According to vdW-DF2, Sr3ZnCuO5 (Imm2) (remark: doubtful: the cell and its end members may not have kept one structure) has an E_mix (ref. Sr3Cu2O5 and Sr3Zn2O5, both Immm) of -8.709 meV atom⁻¹.